Formula	Symmetry	System	Method	Result
Co	Fm-3m, cubic	Mn–Mn solute pair (both atoms on Co lattice sites), supercell size: 108 sites	r2SCAN meta-GGA	Mn-Mn distance (in the most stable configuration found) 4.98 Å
gaseous Mn2(CO)10⁻	-	doublet, anion of: dimanganese decacarbonyl	ωB97X-D3(BJ)	Mn-Mn distance 3.411 Å; shortest Mn-C distance 1.790 Å